Calculated properties

Q: What does DFT (PBEsol) give for the tungsten boride WB₄ in Immm?
A: The DOS near EF (about ±0.4 eV) is 0.094 states/eV per atom.

Q: What does DFT (PBE) give for the hafnium vanadium oxide HfVO₄ in P2₁ (under biaxial strain of +1% in the (010) plane)?
A: The DOS near EF (about ±0.4 eV) is 0.386 states/eV per atom, the spin polarisation in the vicinity of the Fermi level is 97.78 %, the maximum local spin moment is 0.775 μB, the E(ε) − E(0) is 1.246 meV per atom and the direction-averaged in-plane stress σip (positive for tension) is 2.402 GPa.

Task: estimate the DFT (PBEsol) result for HfZr3Se8 in C2/m (+3.6% shear strain between [100] and [010]).
Answer: DOS near EF (about ±0.4 eV) 0.341 states/eV per atom, E(ε) − E(0) 6.733 meV per atom and shearing stress (τ) 2.755 GPa

Q: What does DFT (PBEsol) give for klockmannite CuSe in P63/mmc (at 3 GPa)?
A: The DOS near EF (about ±0.4 eV) is 0.313 states/eV per atom.